Simulation summary

At the r2SCAN+rVV10 level, Sr6P3O2 (I4/mmm) shows a magnetic moment per atom of 0.0 μB per atom. At the r2SCAN+U level, Mn2(HPO3)F2 (Pnma) shows a magnetic moment per atom of 0.0 μB per atom. According to r2SCAN+rVV10, Ba4SbS2 (Cmcm) has a magnetic moment per atom of 0.1 μB per atom. At the r2SCAN+U level, NiCo3(PO4)4 (Pm) shows a magnetic moment per atom of 0.0 μB per atom. At the r²SCAN level, Sr4MgGa2 (R-3m) shows a magnetic moment per atom of 0.0 μB per atom. At the r2SCAN+rVV10 level, TiVSe2I2 (Imm2) shows a magnetic moment per atom of 0.5 μB per atom. At the r2SCAN+rVV10 level, RbPdScCl6 (P312) shows a magnetic moment per atom of 0.2 μB per atom. According to r2SCAN+U+rVV10, MgFeBr4 (C2/m) has a magnetic moment per atom of 0.7 μB per atom. According to r²SCAN, MgHf2Co2 (P4/mbm) has a magnetic moment per atom of 0.0 μB per atom. According to r2SCAN+rVV10, RbCoOSe (P21) has a magnetic moment per atom of 0.0 μB per atom. According to r²SCAN, HfCo2RuB (P4/mmm) has a magnetic moment per atom of 0.0 μB per atom. According to r2SCAN+U+rVV10, Ra2MnBr6 (P21/c) has a magnetic moment per atom of 0.0 μB per atom. At the r²SCAN level, Zr3NbPd12 (P4/mmm) shows a magnetic moment per atom of 0.1 μB per atom. At the r2SCAN+U+rVV10 level, nickel trichloride (P312) shows a magnetic moment per atom of 0.1 μB per atom. At the r2SCAN+U level, CsFeVF6 (Imma) shows a magnetic moment per atom of 0.0 μB per atom. At the r²SCAN level, NiPt3 (Pmmm) shows a magnetic moment per atom of 0.5 μB per atom. At the r²SCAN level, Sr2UTiS6 (C2/m) shows a magnetic moment per atom of 0.2 μB per atom. At the r²SCAN level, La5CoSi2 (Pbam) shows a magnetic moment per atom of 0.0 μB per atom. At the r2SCAN+rVV10 level, Cs2Ag2PuTe4 (C2/m) shows a magnetic moment per atom of 0.0 μB per atom. At the r²SCAN level, Ni3Pt3Al2 (Pmmm) shows a magnetic moment per atom of 0.2 μB per atom. At the r²SCAN level, CaCrOsP2 (I-4m2) shows a magnetic moment per atom of 0.5 μB per atom. At the r²SCAN level, Ni3Ga (I4/mmm) shows a magnetic moment per atom of 0.2 μB per atom. Experimentally, Ni3Ga (Pm-3m) has a saturation moment per atom of 0.029 μB (doped with 0.1 at.% Fe; printed per Fe atom, magnetization). According to r²SCAN, Co2AgAl3 (P4/mmm) has a magnetic moment per atom of 0.0 μB per atom. According to r2SCAN+U+rVV10, CsMo3Br3Cl4 (P-31c) has a magnetic moment per atom of 0.0 μB per atom.